## (001) AgInGa4Te8 surface (No. 5), outermost layer half a plane of Te, subsurface Te and AgGa, from the bulk band edges
HSE06 results
electron affinity: 5.1 eV

## Sr6ZrO8 (Fm-3m), V on Zr's site
HSE06 results
(+1/0) charge transition level above the VBM: 2.30 eV
(+1/0) charge transition level below the CBM: 3.00 eV
(0/-1) charge transition level above the VBM: 3.38 eV
(0/-1) charge transition level below the CBM: 1.92 eV
(-1/-2) charge transition level above the VBM: 4.74 eV
(-1/-2) charge transition level below the CBM: 0.56 eV

## BiSnSbO6 (No. 149), interstitial hydrogen atom, in the growth that favours it most
r2SCAN with HSE06 band edges results
formation energy in the +1 charge state with the Fermi level at the valence band maximum: -1.52 eV
formation energy in the -1 charge state with the Fermi level at the valence band maximum: 4.41 eV

## (100) InGa7O12 surface (No. 2), outermost layer O, subsurface Ga, O and Ga, from the bulk band edges
r2SCAN results
electron affinity: 5.5 eV

## MgCo6AsP3 (Amm2), (001) surface, ending in Mg over Co
r2SCAN results
workfunction: 3.5 eV

## sillimanite (Al2SiO5) (No. 62), phosphorus at the silicon position
r2SCAN with HSE06 band edges results
(+1/0) charge transition level above the VBM: 5.36 eV
(+1/0) charge transition level below the CBM: 1.71 eV

## (10-11) Hf2VFe3 surface (No. 166), outermost layer half a plane of Fe, subsurface Hf
r2SCAN results
magnetic moment within the atomic spheres of the uppermost Fe atoms: 2.54 μ_B
magnetic moment within the atomic spheres of the uppermost Hf atoms: 0.40 μ_B
magnetic moment within the atomic spheres of the uppermost V atoms: 1.46 μ_B

## (110) Mg6MnS8 surface (No. 225), outermost layer half a plane of S, subsurface half a plane of Mg, half a plane of S and Mg2MnS4, from the bulk band edges
r2SCAN results
ionization potential (IP): 5.9 eV

## (100) Ba2YCu5S6 surface (No. 12), outermost layer Ba, subsurface S, from the bulk band edges
HSE06 results
electron affinity: 1.2 eV

## corundum (Al2O3), defect pair of a vacancy on the aluminum sublattice and carbon at the aluminum position
r2SCAN results
remark: the host may rearrange around v_Al(+1); v_Al can rearrange into a lower defect
binding energy for C_Al^{+1} + V_Al^{+1} → (C_Al–V_Al)^{+2} (isolated defects minus complex): 1.47 eV

## (101) Ba2NbO4 surface (No. 139), outermost layer half a plane of O, subsurface Ba
r2SCAN results
workfunction: 2.2 eV

## (110) ZnBeS2 surface (No. 33), outermost layer S, subsurface Be, from the bulk band edges
HSE06 results
ionization potential (IP): 6.9 eV

## Sr3Fe2O7 (I4/mmm), (001) surface, ending in O over Sr
r2SCAN results
E_surf: 0.6 J m-2

## La3CuSiS7 (P63), Si vacancy, in the growth that favours it most
r2SCAN with HSE06 band edges results
remark: further charges may be stable
defect formation energy at mid-gap: 2.05 eV

## CH10AlFN2O6P2 (No. 63), sulfur at the nitrogen position, in equilibrium with the phases into which the crystal would decompose
r2SCAN+rVV10 with HSE06 band edges results
defect formation energy at mid-gap: 2.31 eV

## (01-11) Ba3CaRu2O9 surface (No. 164), outermost layer Ba2O (out of Ba3O), subsurface O, from the bulk band edges
r2SCAN results
electron affinity: 1.8 eV

## (311) MnCuSb surface (No. 216), outermost layer Cu, subsurface Sb
r2SCAN results
workfunction: 4.6 eV

## chalcostibite-type CuSbSe2, chromium at the copper position, in the growth that favours it most
r2SCAN+rVV10 with HSE06 band edges results
defect formation energy at mid-gap: 1.61 eV

## (110) TiSnO4 surface (No. 65), outermost layer O, subsurface Ti and, on the other side, outermost layer O, subsurface Sn
r2SCAN results
mean surface excess energy per unit area: 1.22 J m-2
mean tensile surface stress τ (in-plane average): 1.1 N/m

## La3Pd2CuIn3 (P-62m), (10-10) surface, ending in La over Pd
r2SCAN results
scalar surface stress ½ Tr f (positive if tensile): 0.9 N/m

## alpha-Ge, defect pair of an interstitial lithium atom and boron on a lattice site
HSE06 results
binding energy for B_Ge^{-1} + Li_i^{+1} → (B_Ge–Li_i)^{0} (isolated defects minus complex): 0.31 eV

## (11-1) MgB2S4O16 surface (No. 15), outermost layer O, subsurface O, O, S and MgO
r2SCAN results
Δz of surface O (positive away from the slab center): 1.08 Å

## tetragonal SrMoO4
r2SCAN with HSE06 band edges results
remark: only lower bounds
p-type Fermi-level pinning energy relative to the valence band maximum: 1.09 eV
n-type Fermi-level limit below the conduction band edge: -0.36 eV

## (100) ZrPtGe surface (No. 62), outermost layer Zr, subsurface Pt
r2SCAN results
scalar surface stress ½ Tr f (positive if tensile): -1.8 N/m